Calculated properties

We ran HSE06 on r²SCAN+rVV10 geometries on wurtzite AlN with Sc on 25% of the cation sites ((0001) film at -3% biaxial strain, one quasi-random Al36Sc12N48 cell, uniform polarization reversal through the layered hexagonal structure) and found that its theoretical bandgap energy (at the transition state) is 3.0 eV. When layered hexagonal (held flat) Al0.67Sc0.33N with B on 16.7% of the cation sites (clamped to the wurtzite phase's (0001) plane at -1% biaxial strain, one quasi-random Al24Sc16B8N48 cell) is calculated with r²SCAN (remark: the same calculation in HSE06 missed its lab check), the theoretical bandgap energy (counting any defect levels) is 1.9 eV. When the P21/c monoclinic phase of ZrO2 with La dopants at 6.25% of cation sites and charge-neutralizing O vacancies at 1.56% of sites (epitaxial constraint: polar phase (001), biaxial strain +2%, orientation of lowest energy for this phase, 1 SQS, Zr30La2O63) is calculated with HSE06 on r²SCAN+rVV10 geometries (remark: not checked against measurements), the theoretical bandgap energy (counting any defect levels) is 5.0 eV. We ran HSE06 on r²SCAN+rVV10 geometries on Hf0.5Zr0.5O2:Be (Pca2₁, 3.12% cation-site substitution, 1.56% of O sites vacant for charge balance) (film orientation (111), 0% biaxial strain, Zr16Hf15BeO63 simulation cell, one quasi-random structure) (remark: not checked against measurements) and found that its theoretical bandgap energy (counting any defect levels) is 5.4 eV. We ran PBEsol on ZrO2:Y (Pca2₁, 6.25% cation-site substitution, 1.56% of O sites vacant for charge balance) (epitaxial constraint: polar phase (111), biaxial strain +2%, orientation of lowest energy for this phase, 1 SQS, Zr30Y2O63) (remark: not checked against measurements) and found that its theoretical bandgap energy (counting any defect levels) is 3.4 eV. We ran r²SCAN+rVV10 on tetragonal-phase Hf0.5Zr0.5O2 with space group P42/nmc (epitaxial constraint: polar phase (011), biaxial strain 0%, orientation of lowest energy for this phase, 1 SQS, Hf16Zr16O64) (remark: not checked against measurements) and found that its theoretical bandgap energy is 4.9 eV. When calcium- and zirconium-codoped wurtzite GaN, with 12.5% and 12.5% of cation sites occupied, respectively (0 GPa, Ga36Ca6Zr6N48 quasirandom supercell, single configuration) is calculated with HSE06 on r²SCAN+rVV10 geometries (remark: this method missed its lab check), the theoretical bandgap energy (counting any defect levels) is 2.4 eV. When anatase TiO2:Si (1 Si_Ti per 8 f.u.) ((001) epitaxial film at a biaxial misfit strain of 0%, P-42m phase) is calculated with HSE06 on r²SCAN+rVV10 geometries (remark: not checked against measurements), the theoretical bandgap energy is 3.3 eV. When the H-MoSTe/MoSe2 van der Waals bilayer with AbA CbC stacking (Janus monolayer on top, ordered Te-Mo-S upward) (anion positions in capital letters, lowest plane first, strained to remove the lattice mismatch) is calculated with HSE06 on r²SCAN+rVV10 geometries (remark: not checked against measurements), the theoretical bandgap energy is 1.0 eV. We ran r²SCAN on rock salt Al0.67Sc0.33N with Y on 4.17% of the cation sites (stress-free, one quasi-random Al30Sc16Y2N48 cell) (remark: the same calculation in HSE06 missed its lab check) and found that its theoretical bandgap energy (counting any defect levels) is 1.5 eV. We ran HSE06 on r²SCAN+rVV10 geometries on cation-deficient wurtzite AlN with 2.08% of cation sites vacant to compensate Si on 6.25% of cation sites (0 GPa, Al44Si3N48 quasirandom supercell, single configuration) (remark: this method missed its lab check) and found that its theoretical bandgap energy (counting any defect levels) is 4.0 eV. We ran HSE06 on r²SCAN+rVV10 geometries on a 5-layer stack of BN in Ab Ca Ab Bc Ca stacking (site letters run upward through the stack, cations lowercase and anions uppercase) (remark: not checked against measurements) and found that its theoretical bandgap energy is 5.5 eV. When the (100) 180° DW in polar Pca21-phase Hf0.75Zr0.25O2 (with the tetragonal pattern kept and the polar layers shifted by half a cell, cations ordered with one Zr in each 12-atom cell) is calculated with HSE06 on r²SCAN+rVV10 geometries (remark: not checked against measurements), the theoretical bandgap energy (of a single domain, on the supercell's k-mesh) is 5.8 eV, the theoretical bandgap energy (with the walls, on the supercell's k-mesh) is 5.8 eV, the upward shift of the valence band top from its single-domain position is 0.01 eV and the CBM relative to the single-domain CBM is -0.02 eV. We ran r²SCAN+rVV10 on Ti-alloyed polar Pca2₁ HfO2 with Ti on 6.25% of cation sites (film orientation (111), -3% biaxial strain, Hf30Ti2O64 simulation cell, one quasi-random structure) (remark: not checked against measurements) and found that its theoretical bandgap energy (counting any defect levels) is 3.5 eV. We ran rev-vdW-DF2 on an antiparallel bilayer of GaSe-type AlTe on InSe in AbbA CbbC stacking (sites lettered from the bottom, anions in capitals, strained to a common lattice) (remark: not checked against measurements) and found that its theoretical bandgap energy is 1.0 eV. We ran r²SCAN+rVV10 on a (110) superlattice of rock-salt MgO and BeO (7 and 1 cation planes in turn, stress-free, space group Pm) (remark: not checked against measurements) and found that its theoretical bandgap energy is 5.7 eV. When a rutile TiO2 supercell (8 formula units) with 1 Al and 1 Ta substituting for Ti atoms (coherent epitaxial (101) film on SnO2, most stable of the arrangements tested, P1 structure) is calculated with DD-PBE0 on r²SCAN+rVV10 geometries (remark: not checked against measurements; for one orientation of the dopants), the theoretical bandgap energy is 3.6 eV. We ran PBEsol on strontium-doped ZrO2, antipolar orthorhombic phase (Pbca), 3.12% of cation sites doped, 1.56% of oxygen sites vacant as compensation (epitaxial constraint: polar phase (001), biaxial strain 0%, orientation of lowest energy for this phase, 1 SQS, Zr31SrO63) (remark: not checked against measurements) and found that its theoretical bandgap energy (counting any defect levels) is 3.7 eV. We ran HSE06 on r²SCAN+rVV10 geometries on lutetium-doped Al0.83Sc0.17N, hexagonal BN-like polymorph with planarity enforced, 16.7% cation-site doping (0 GPa, Al32Sc8Lu8N48 quasirandom supercell, single configuration) (remark: this method missed its lab check) and found that its theoretical bandgap energy (counting any defect levels) is 2.8 eV. We ran HSE06 on r²SCAN+rVV10 geometries on Ruddlesden-Popper Sr2TiO4 with 4 Ca for Sr in 4 formula units (lowest arrangement found, stress-free, space group P-421m) (remark: not checked against measurements) and found that its theoretical bandgap energy is 3.6 eV. When Si-alloyed polar Pca2₁ HfO2 with Si on 6.25% of cation sites (epitaxial constraint: polar phase (111), biaxial strain +2%, orientation of lowest energy for this phase, 1 SQS, Hf30Si2O64) is calculated with r²SCAN+rVV10 (remark: not checked against measurements; the best-oriented polar phase is strongly distorted), the theoretical bandgap energy (counting any defect levels) is 4.9 eV. We ran HSE06 on r²SCAN+rVV10 geometries on chromium-doped Hf0.5Zr0.5O2, antipolar orthorhombic phase (Pbca), 6.25% of cation sites doped, 1.56% of oxygen sites vacant as compensation (0 GPa, Hf15Zr15Cr2O63 quasirandom supercell, single configuration) (remark: not checked against measurements) and found that its theoretical bandgap energy (counting any defect levels) is 4.5 eV. We ran HSE06 on r²SCAN+rVV10 geometries on layered hexagonal (held flat) AlN with Sc on 33.3% of the cation sites (clamped to the wurtzite phase's (0001) plane at 0% biaxial strain, one quasi-random Al32Sc16N48 cell) (remark: this method missed its lab check) and found that its theoretical bandgap energy (counting any defect levels) is 2.5 eV. We ran HSE06 on Ge-doped polar orthorhombic (Pca2_1) Hf0.5Zr0.5O2 with Ge on 3.12% of the cation sites and uncompensated vacancies on 1.56% of the O sites (0 GPa, Zr16Hf15GeO63 quasirandom supercell, single configuration) (remark: not checked against measurements) and found that its theoretical bandgap energy (counting any defect levels) is 3.9 eV.